Simulation summary

Crystal  System  Functional  Remark  Reaction energy of the ligand's uptake [eV]
CuI(110) facet  reaction Cu* + I* + HNMe2(g) → Cu(NMe2)* + HI(g) at a top Cu atom (originally bonded to 3 I), 1.52 nm² cell  RPBE//r2SCAN+rVV10  not checked against measurements; includes a rearrangement of the surface  1.77
InF₃(011̄2) facet  reaction In(OCH3)2* + F* + Si(CH3)3(OCH3)(g) → In(OCH3)3* + SiF(CH3)3(g) at a top In atom (originally bonded to 6 F), 1.17 nm² cell  ωB97M-V//r2SCAN+rVV10  not checked against measurements  -0.24
adsorbate-free β-Ga₂O₃(010)  reaction Ga(hfac)2* + Hhfac(g) → Ga(hfac)3* + H* (on O) at a top Ga atom (originally bonded to 3 O), 1.37 nm² cell  ωB97M-V//r2SCAN+rVV10  not checked against measurements; a state may be metastable; crowded by its periodic images; the surface is metastable, as it has a lower form  -2.30
amorphous HfF₄ (a-HfF₄)  reaction HfCl3* + F* + HCl(g) → HfCl4* + HF(g) at a top Hf atom (originally bonded to 6 F), 1.39 nm² cell  r2SCAN+rVV10  not checked against measurements; a state may be metastable; one site of one small amorphous model  0.81
α-AlF₃(011̄2) with an added AlF₃ monomer  reaction AlI* + F* + HI(g) → AlI2* + HF(g) at the added Al atom (originally bonded to 5 F), 1.92 nm² cell  RPBE//r2SCAN+rVV10  not checked against measurements; a state may be metastable  0.75
a-HfO₂ with 6.7 F/nm²  reaction Hf(CH3)2* + F* + CH4(g) → Hf(CH3)3* + HF(g) at a top Hf atom (originally bonded to 5 F and 1 O), 1.19 nm² cell  r2SCAN+rVV10  not checked against measurements; a state may be metastable; one patch of a glass that a learned potential made; the surface is metastable, as it has a lower form  2.78
MgCl₂(101̄4) facet  reaction Mg(PMe3)* + PMe3(g) → Mg(PMe3)2* at a top Mg atom (originally bonded to 5 Cl), 1.56 nm² cell  r2SCAN+rVV10  not checked against measurements; a state may be metastable  -0.23
bare rutile-phase SnO₂(110) slab  reaction Sn* + CF3COOH(g) → Sn(CF3COO)* + H* (on O) at a top Sn atom (originally bonded to 5 O), 1.29 nm² cell  HSE06-D3(BJ)//r2SCAN+rVV10  not checked against measurements; sensitive to the slab's thickness  -3.02
fluorinated α-Al₂O₃ (0001) surface with an F coverage of 10.2 nm⁻²  reaction AlI* + F* + SiI4(g) → AlI2* + SiFI3(g) at a top Al atom (originally bonded to 3 F and 3 O), in a rebuilt form of the surface, 1.37 nm² cell  ωB97M-V//r2SCAN+rVV10  not checked against measurements; a state may be metastable; the starting site has a lower form; the surface has many rebuilt forms, and lower ones may exist  -0.23
amorphous SiO2 with 4.1 F per nm²  reaction Si* + F* + Ga(NMe2)3(g) → Si(NMe2)* + GaF(NMe2)2(g) at a top Si atom (originally bonded to 3 O and 1 F), 1.45 nm² cell  ωB97M-V//r2SCAN+rVV10  not checked against measurements; a state may be metastable; one patch of a glass that a learned potential made  -0.03
YF₃(010) facet  reaction Y* + F* + Sn(acac)2(g) → Y(acac)* + SnF(acac)(g) at a top Y atom (originally bonded to 8 F), 1.66 nm² cell  rev-vdW-DF2//r2SCAN+rVV10  not checked against measurements  -0.24
fluorinated bixbyite In2O3(111), with 3.4 F per nm²  reaction In* + F* + HNMe2(g) → In(NMe2)* + HF(g) at a top In atom (originally bonded to 3 O and 3 F), 1.78 nm² cell  ωB97M-V//r2SCAN+rVV10  not checked against measurements  0.75
fluorinated wurtzite ZnO(10-10), with 11.9 F per nm²  reaction Zn* + F* + Htfac(g) → Zn(tfac)* + HF(g) (tfac = trifluoroacetylacetonate) at a top Zn atom (originally bonded to 4 F and 1 O), 1.34 nm² cell  RPBE//r2SCAN+rVV10  not checked against measurements; the surface is metastable, as it has a lower form  1.03
amorphous AlOF (a-AlOF)  reaction Al(NMe2)2* + F* + Ga(NMe2)3(g) → Al(NMe2)3* + GaF(NMe2)2(g) at a top Al atom (originally bonded to 4 F and 2 O), in a rebuilt form of the surface, 1.39 nm² cell  RPBE//r2SCAN+rVV10  not checked against measurements; a state may be metastable; one site of one small amorphous model  3.28
α-PdCl₂, (110) surface  reaction Pd(CO)* + CO(g) → Pd(CO)2* at a top Pd atom (originally bonded to 4 Cl), 1.55 nm² cell  RPBE//r2SCAN+rVV10  not checked against measurements; a state may be metastable  -0.10
amorphous GaF₃ (a-GaF₃)  reaction Ga(hfac)* + F* + Hhfac(g) → Ga(hfac)2* + HF(g) at a top Ga atom (originally bonded to 5 F), 1.39 nm² cell  r2SCAN+rVV10  not checked against measurements; crowded by its periodic images; one site of one small amorphous model  -0.06
HfF₄(100) facet  reaction HfBr3* + F* + HBr(g) → HfBr4* + HF(g) at a top Hf atom (originally bonded to 6 F), 1.52 nm² cell  r2SCAN+rVV10  not checked against measurements; a state may be metastable  1.14
NiCl2(10-14)  reaction Ni* + N2H4(g) → Ni(N2H4)* at a top Ni atom (originally bonded to 5 Cl), 1.44 nm² cell  ωB97M-V//r2SCAN+rVV10  not checked against measurements  -1.34
adatom-bearing Mo(110)  reaction Mo(hfac)* + Hhfac(g) → Mo(hfac)2* + 0.5 H2(g) at the added Mo atom (originally bonded to 4 Mo), 1.75 nm² cell  r2SCAN+rVV10  not checked against measurements; a state may be metastable  -4.54
ZnF₂(110) plus one ZnF₂ unit  reaction Zn* + F* + HCl(g) → ZnCl* + HF(g) at the added Zn atom (originally bonded to 5 F), 1.65 nm² cell  RPBE//r2SCAN+rVV10  not checked against measurements  -0.33
clean MgO(100) surface  reaction Mg(tfac)* + Htfac(g) → Mg(tfac)2* + H* (on O) (tfac = trifluoroacetylacetonate) at a top Mg atom (originally bonded to 5 O), 1.41 nm² cell  rev-vdW-DF2//r2SCAN+rVV10  not checked against measurements; a state may be metastable; crowded by its periodic images  -1.12
MgF2(110)  reaction Mg(CO)* + CO(g) → Mg(CO)2* at a top Mg atom (originally bonded to 5 F), 1.58 nm² cell  HSE06-D3(BJ)//r2SCAN+rVV10  not checked against measurements; a state may be metastable  1.67
CoCl₂(101̄4) facet  reaction Co(CO)* + CO(g) → Co(CO)2* at a top Co atom (originally bonded to 5 Cl), 1.49 nm² cell  rev-vdW-DF2//r2SCAN+rVV10  not checked against measurements; another spin state is close in energy  -0.90
fluorinated monoclinic ZrO₂(1̄11) surface at a F coverage of 18.0 nm⁻²  reaction Zr* + F* + SiBr4(g) → ZrBr* + SiFBr3(g) at a top Zr atom (originally bonded to already come out onto the surface, 6.4 Å from its site, and has 6 F), in a rebuilt form of the surface, 1.33 nm² cell  HSE06-D3(BJ)//r2SCAN+rVV10  not checked against measurements; a state may be metastable; the surface has many rebuilt forms, and lower ones may exist; the surface is metastable, as it has a lower form  -0.30